* Mn transport along the coincidence interface of Cu(111) with TaN(0001) of WC type, Ta-terminated, periodic interface cell with 4:3 surface cells, 30° between the lattices, TaN strain -0.6% × -0.6%: GGA-PBEsol (remark: the same calculation in r2SCAN missed its lab check; an idealized interface) energy difference between substitutional Mn and the most stable state of Mn there 0.00 eV, energy of the Mn–vacancy complex on Cu sites above the most stable Mn configuration there 0.79 eV